Simulation summary

Sr2PbRuO6 (P4/mmm) / PBEsol / spin polarisation near the Fermi level: -70.63 %
VO2, sheet / r2SCAN / spin polarisation near the Fermi level: 100 %
Sr₂ZrRuO₆ (P4/mmm, no. 123) / PBEsol / spin polarisation near the Fermi level: 1.28 %
ErAgOS (I-4m2, no. 119) / r2SCAN / spin polarisation near the Fermi level: -96.33 % / largest spin moment on one atom: 2.861 μB